Calculated properties

With ωB97M-V/C-PCM//B3LYP-D4, we obtain for the aqueous-phase Si-C oxidation of Si(OH)$_{2}$F-CH$_{2}$SiH$_{3}$ (cluster model of either SiC or SiCO) by H$_{2}$O$_{2}$ with F⁻ ion (3 further explicit waters, etchant at 1 mol/L, its parts already together, multistep oxidation) (remark: this method missed its lab check; probably too high, as this functional overestimates saddles with a long O-O bond) a Gibbs energy of TS II relative to the separated reactants, C–O bond formation, Si–C bond cleavage, O–O bond cleavage and H transfer, 25 °C of 141.3 kJ mol⁻¹. With RPBE//r2SCAN+rVV10, we obtain for the etch step (*NH)2(*O)Si(OH) + H2O(g) → (*NH)(*O)Si(OH)2 + *NH2 (H2O breaking the Si-N back bond, with a neighbouring group of the surface as the proton's relay) on amorphous Si$_{2}$N$_{2}$O surface with 1.7 NH$_{2}$/nm², 3.4 OH/nm² and 3.4 NH/nm² (at the Si that starts bonded to O at 1.62, O at 1.66, N at 1.70 and N at 1.73 Å, whose 1.73 Å bond breaks, 1.18 nm² cell) (remark: not checked against measurements; its edge-sharing tetrahedra may be unusually reactive; one patch of a glass that a learned potential made; one site of one small amorphous model; the surface is metastable, as it has a lower form) an E(product) − E(separated reactants) of -0.03 eV.